DFT results

Ba2InGe2 (C2/m) was studied in DFT (r2SCAN), where its resistivity–mean free path product along the worst axis equals 49.6 ×10⁻¹⁶ Ω m².
Within r²SCAN+rVV10, C5H6O7U (P2_1) is found to have a mean net atomic charge of U from Bader analysis of 3.11 e, a mean net atomic charge of H from Bader analysis of 0.16 e, a mean net atomic charge of C from Bader analysis of 0.78 e and a mean net atomic charge of O from Bader analysis of -1.15 e.
ScTaGe (P4/nmm) was studied in DFT (r2SCAN), where its stiffness coefficient c11 equals 168 GPa, its stiffness coefficient c12 equals 149 GPa, its stiffness coefficient c13 equals 67.9 GPa, its stiffness coefficient c33 equals 239 GPa, its stiffness coefficient c44 equals 66.8 GPa and its stiffness coefficient c66 equals 130 GPa.
Within r²SCAN shifted to the HSE06 gap, Sr8Ni3N8 (C2/m) is found to have a refractive index at 589 nm for light polarized at 7° to b of 2.53, a n (λ = 589 nm, E at 6° to c) of 2.95 and an index of refraction at 589 nm approximately perpendicular to the bc-plane of 3.30.
BaVO3 (P1) was studied in r²SCAN+U, where its stiffness coefficient c11 equals 228 GPa, its stiffness coefficient c12 equals 78.3 GPa, its stiffness coefficient c13 equals 53.7 GPa, its stiffness coefficient c22 equals 240 GPa, its stiffness coefficient c23 equals 53.8 GPa and its stiffness coefficient c33 equals 249 GPa.
Sc2Ru4Al3 (P-3m1) was studied in DFT (r2SCAN), where its volume-normalized absorption cross section of a small nanosphere in water (400–700 nm) equals 13 μm²/μm³ and its volume-normalized absorption cross section of a small nanosphere in water (700–1350 nm) equals 3.5 μm²/μm³.
SrInGa2 (Pnma) was studied in DFT (r2SCAN), where its R at λ = 450 nm equals 58 %, its R at λ = 550 nm equals 58 %, its R at λ = 633 nm equals 57 % and its R at λ = 650 nm equals 56 %.
AgCu2ZrCl8 (P-1) was studied in r²SCAN+rVV10, where its cell volume per atom equals 23.5 Å3/atom.
barium cobalt arsenate (P-1) was studied in r²SCAN+U shifted to the HSE06 gap, where its index of refraction at 589 nm along a principal axis tilted 48° from a equals 1.83, its refractive index at 589 nm for light polarized at 21° to b equals 1.84 and its n (λ = 589 nm, E at 53° to c) equals 1.86.
Al(HPO4)(H2PO4)·H2O (P21/c) was studied in r²SCAN+rVV10, where its K0 equals 54 GPa.
Within DFT (r2SCAN), AgZrGe2O7 (C2) is found to have a dE_g/dP of 7.7 meV/GPa, a calculated hydrostatic deformation potential of the gap (dE_g/dlnV) of -1.05 eV, a calculated volume deformation potential of the minimum direct band gap of -1.52 eV, a d ln M/d ln V of -0.04 and a hydrostatic bulk modulus of 137 GPa.
rutile-type cobalt difluoride was studied in r²SCAN+U, where its mh* (ab plane) equals 8.7 m_e and its hole mass parallel to the c-axis equals 7.7 m_e.
Ge2O3 (R-3) was studied in r²SCAN+rVV10 shifted to the HSE06 gap, where its refractive index for 589 nm light polarised normal to the c axis equals 2.07 and its refractive index at 589 nm for light polarized along c equals 1.99.
Within r²SCAN+rVV10, La5YTe6 (C2/m) is found to have a Bader volume averaged over La sites of 24.8 Å3, a Bader volume averaged over Y sites of 17.6 Å3 and a Bader volume averaged over Te sites of 42.2 Å3.
Within r²SCAN+U, GaCrF5 (C2/c) is found to have an effective mass of electrons of 1.50 m_e.
Within DFT (r2SCAN), CrRu4Al3 (I4/mmm) is found to have an absorptive part of the interband relative permittivity at 3 eV of 16 and an absorptive part of the interband relative permittivity at 5 eV of 8.0.